At the transition-state theory on HSE06-D3(BJ)//r2SCAN+rVV10 (no better than guessing on published processes) level, the initial uptake of HfCl4 after the inhibitor trimethoxy(propyl)silane (100 Pa; a layer with a one-molecule gap in each cell wherever it stays) on Si(100)-(2×1), with one H on each dimer atom versus amorphous SiO2 with 4.1 OH per nm² (precursor at 10 Pa) (remark: r2SCAN+rVV10 missed its lab check on sticking probabilities; first steps on ideal surfaces, not a film's selectivity; one patch of a glass that a learned potential made; the limits are for a further step that takes 1 s or no time; the slab has a lower form; this approach missed its lab check on selectivity) shows a decadic logarithm of the rate of uptake on H-terminated Si normalised to that on SiO2 (lower bound, 150 °C) of -16.5, a decadic logarithm of the rate of uptake on H-terminated Si normalised to that on SiO2 (lower bound, 250 °C) of -14.2, a decadic logarithm of the rate of uptake on H-terminated Si normalised to that on SiO2 (lower bound, 350 °C) of -12.5, an upper limit of log10 selectivity (ratio of uptake rates) for H-terminated Si over SiO2 at 150 °C of -10.7, an upper limit of log10 selectivity (ratio of uptake rates) for H-terminated Si over SiO2 at 250 °C of -9.5 and an upper limit of log10 selectivity (ratio of uptake rates) for H-terminated Si over SiO2 at 350 °C of -8.6.